Formula; Symmetry; Method; Result
CaCl2 (calcium chloride); No. 60; r2SCAN+rVV10; valence-band separation Ev1 − Ev2 0.00 eV
C11H14N2O3; No. 1; r2SCAN+rVV10; "me* (7° from [1−10]) 8.8 mₑ; me* (14° from [111]) 12 mₑ; me* (2° from [11−1]) 25 mₑ"
Sr6YAl(BO3)6; No. 148; DFT-r2SCAN; "occupation n_4d per Y atom 1.1; normalized first moment of the occupied Y 4d projected density of states about the VBM -3.09 eV; occupation n_3p per Al atom 0.8; normalized first moment of the occupied Al 3p projected density of states about the VBM -4.90 eV; occupation n_2p per B atom 1.1; normalized first moment of the occupied B 2p projected density of states about the VBM -4.04 eV"
HfZr3O; No. 221; DFT-r2SCAN; "average Bader volume per Hf atom 25.7 Å^3; average Bader volume per Zr atom 19.1 Å^3; average Bader volume per O atom 10.3 Å^3"